DFT results

| Formula | Space group | System | Theory | Result |
|---|---|---|---|---|
| Sn₄Ge₃Si₃ | Imm2 | Al substituting for Sn (Al(Sn)) (next to 2 Si and 2 Sn), 25% Al | GGA-PBE | lattice constant a 4.105 Å; lattice constant b 4.212 Å; lattice constant c 30.53 Å; mean distance from the doped site to its 4 nearest neighbours 2.626 Å; change in volume per atom -3.885 % |
| (112̄0)-oriented CoPd surface | R3̄m | 9.2 Å film | GGA-PBEsol | density of states within about 0.2 eV of the Fermi level 1.267 states/eV per atom; spin polarisation near the Fermi level -70.87 %; largest spin moment on one atom 1.994 μB |